DFT results

We ran DFT (PBEsol) on a copper substitutional on rhodium (CuRh) in Rh2Pd [I4/mmm, tetragonal] (1 out of 18) and found that its substitution energy is 0.1 eV.
When Mo substituting for Ti in TiMn2Pt [P4/mmm] (1 in 8) is calculated with r²SCAN+rVV10, the substitution energy is 1.7 eV.
We ran hybrid DFT (HSE06) on Cd substituting for Ga (10-fold site) in ScPdGa4 [P21/m] (1 in 16) and found that its substitution energy is 0.5 eV.
We ran r²SCAN+rVV10 on Te substituting for Se (next to 1 Pt and 2 Ti) in TiPtS2Se2 [Pm] (1 in 8) and found that its substitution energy is 0.4 eV.
We ran DFT (r2SCAN) on a hafnium substitutional on tantalum (HfTa) (site 2 of 2) in Ta3Mo8 [C2/m, monoclinic] (1 out of 9) and found that its substitution energy is 0.3 eV.
When a cerium substitutional on hafnium (CeHf) in t-hafnium oxide (1 out of 8) is calculated with DFT (r2SCAN) (remark: doubtful: two programs disagree under PBEsol), the substitution energy is 0.8 eV.
When Pd substituting for Pt in LiLaPtSn [F-43m] (1 in 8) is calculated with rev-vdW-DF2 (remark: doubtful: it includes the strain energy of another functional's geometry), the substitution energy is 0.3 eV.
When a bismuth substitutional on antimony (BiSb) in Y3SbO7 [Cmcm, orthorhombic] (1 out of 4) is calculated with DFT (r2SCAN) (remark: doubtful), the substitution energy is 2.9 eV.